According to PBE, Ru2Ir(001) (C2/m, monoclinic) (6.2 Å film) has an average nearest-neighbor distance of 2.621 Å, a slab thickness d between the centres of the outermost atoms of 4.359 Å and a separation of the closest pair of atoms of 2.612 Å.